First-principles data

Zr₂VS₂Se₄ (space group P3m1) by mBEEF (remark: doubtful: it includes the strain energy of another functional's geometry) → ΔEf -1.25 eV atom⁻¹
TiNbAl₆ (space group Cmmm) by r²SCAN → ΔEf -0.46 eV atom⁻¹
Ca2CoNi3P4 (space group P-4m2) by HSE (remark: doubtful) → ΔEf -0.82 eV atom⁻¹
Pt₂CuZn (space group Cmmm) by GGA-PBEsol → ΔEf -0.36 eV atom⁻¹
Zr₃VMoC₅ (space group Cm) by MS0 (remark: doubtful: it includes the strain energy of another functional's geometry) → ΔEf -0.48 eV atom⁻¹
LuNbSe4 (space group C2/c) by WC (remark: doubtful: it includes the strain energy of another functional's geometry) → ΔEf -1.10 eV atom⁻¹
Ba₂ZnMoO₆ (space group Fm3̄m) by LAK (remark: doubtful: it includes the strain energy of another functional's geometry) → ΔEf -2.66 eV atom⁻¹
In₂Te₃ (space group P3m1) by r2SCAN+rVV10 → ΔEf -0.15 eV atom⁻¹; vs experiment: In2Te3 (cubic, F-43m): formation enthalpy = -191.6 kJ/mol (298 K)
Pd₄Ag₃Sn₂ (space group C2/m) by PET-OMat-S (machine-learned potential) → ΔEf -0.32 eV atom⁻¹
LaPd5Al4 (space group P4/mmm) by rev-vdW-DF2 (remark: doubtful: it includes the strain energy of another functional's geometry) → ΔEf -0.81 eV atom⁻¹
Ta₂GaC MAX phase (space group P6₃/mmc) by rSCAN (remark: doubtful: it includes the strain energy of another functional's geometry) → ΔEf -0.63 eV atom⁻¹
ordered Mg₀.₅Cd₀.₅Te₀.₂₅Se₀.₇₅ (space group Cm) by PET-OMAD-S (machine-learned potential) → ΔEf -0.81 eV atom⁻¹
ZrBi₂Sb (space group Cmc2₁) by MACE-MPA-0 (machine-learned potential) → ΔEf -0.27 eV atom⁻¹
BaCdAu2As2 (space group P-3m1) by HSE (remark: doubtful: it includes the strain energy of another functional's geometry) → ΔEf -0.52 eV atom⁻¹
C₆H₁₂N₄O₈Ge (space group P1̄) by GGA-PBEsol (remark: doubtful: it includes the strain energy of another functional's geometry) → ΔEf -0.37 eV atom⁻¹
Mn₅Pt₄Au (space group P4/mmm), spin-polarized, FM by HSE (remark: doubtful: it includes the strain energy of another functional's geometry) → ΔEf -0.69 eV atom⁻¹
Ag₂Al₂GeO₆ (space group C2/m) by SevenNet-l3i5 (machine-learned potential) → ΔEf -1.80 eV atom⁻¹
BaCaSnAs₂ (space group Cmc2₁) by GGA-PBEsol → ΔEf -0.87 eV atom⁻¹
YRh6Ge4 (space group P-6m2) by SevenNet-0 (machine-learned potential) → ΔEf -0.77 eV atom⁻¹
NaLiZnSe₂ (space group P3m1) by HSE → ΔEf -1.14 eV atom⁻¹
Co3CuNi2 (space group P3m1) by r²SCAN (remark: doubtful: it includes the strain energy of another functional's geometry) → ΔEf 0.04 eV atom⁻¹
Nb2Mn3Pt (space group P63/mmc) by PET-OMat-S (machine-learned potential) → ΔEf -0.32 eV atom⁻¹
Hf2CBi (space group P63/mmc) by HSE → ΔEf -0.69 eV atom⁻¹
TaW₅Ti (space group Fmm2) by r²SCAN → ΔEf -0.04 eV atom⁻¹